When diplatinum silicide (101) [I4/mmm] deposited on gadolinium vanadate (110) [I4$_{1}$/amd] is calculated with r2SCAN+rVV10 with HSE06 band edges (remark: this method failed a lab check: a barrier's change between two metals on one substrate; 4f levels left out), the Φ$_{Bn}$ is 0.53 eV and the Φ$_{Bp}$ is 3.93 eV. We ran r2SCAN+rVV10 with HSE06 band edges on R-3m SrSn2As2(0001) on Imma MgB7(011) (remark: this method failed a lab check: a barrier's change between two metals on one substrate) and found that its Φ$_{Bn}$ is 1.34 eV and its Φ$_{Bp}$ is 0.81 eV. We ran r2SCAN with HSE06 band edges on molybdenum disilicide on top of silicon (110), with interfacial Ag (remark: this method failed its lab check) and found that its Φ$_{Bn}$ is 0.58 eV and its Φ$_{Bp}$ is 0.54 eV. When Nb$_{3}$Au on top of 6H-SiC (0001) is calculated with r2SCAN with HSE06 band edges (remark: this method failed its lab check), the Φ$_{Bn}$ is 0.97 eV and the Φ$_{Bp}$ is 1.94 eV. When single-layer germanium monosulfide in contact with nickel disilicide (111) is calculated with r2SCAN+rVV10 with HSE06 band edges (remark: the sheet didn't stay whole; this method failed a lab check: a barrier's change between two contacts, against spectra), the Φ$_{Bn}$ is 1.281 eV and the Φ$_{Bp}$ is 1.118 eV. When ytterbium on top of c-BN (110) is calculated with r2SCAN with HSE06 band edges (remark: this method failed its lab check), the Φ$_{Bn}$ is 1.81 eV and the Φ$_{Bp}$ is 3.98 eV. We ran r2SCAN+rVV10 with HSE06 band edges on P4/mcc TaTe4(110) on R-3c GaBO3(10-14) (remark: this method failed a lab check: a barrier's change between two metals on one substrate) and found that its Φ$_{Bn}$ is 2.01 eV and its Φ$_{Bp}$ is 4.30 eV. When single-layer WSSe (Se side down) in contact with zirconium silicon sulfide is calculated with r2SCAN+rVV10 with HSE06 band edges (remark: this method failed a lab check: a barrier's change between two contacts, against spectra), the Φ$_{Bn}$ is 1.561 eV and the Φ$_{Bp}$ is 0.369 eV. We ran r2SCAN with HSE06 band edges on lanthanum disilicide on top of aluminum phosphide (001) (remark: this method failed a lab check: a barrier's change between two contacts on one III–V crystal; this method failed a lab check: a barrier's change between two nitrides or other such compounds on Si or Ge) and found that its Φ$_{Bn}$ is 0.82 eV and its Φ$_{Bp}$ is 1.44 eV. We ran r2SCAN+rVV10 with HSE06 band edges on Hf$_{5}$Te$_{4}$ (110) [I4/m] deposited on zinc oxide (11-20) [P6$_{3}$mc] (remark: this method failed a lab check: a barrier's change between two metals on one substrate) and found that its Φ$_{Bn}$ is -0.10 eV and its Φ$_{Bp}$ is 2.62 eV. We ran r2SCAN+rVV10 with HSE06 band edges on single-layer molybdenum disulfide in contact with graphite (remark: this method failed a lab check: a barrier's change between two contacts, against spectra) and found that its Φ$_{Bn}$ is 0.356 eV and its Φ$_{Bp}$ is 1.721 eV. When niobium diboride on top of germanium (111) is calculated with r2SCAN with HSE06 band edges (remark: this method failed its lab check), the Φ$_{Bn}$ is 0.70 eV and the Φ$_{Bp}$ is -0.04 eV.